Calculated properties

Calculations on Au3AsS4 [I-42m] with LDA yield a computed VBM–CBM gap of 0.00 eV.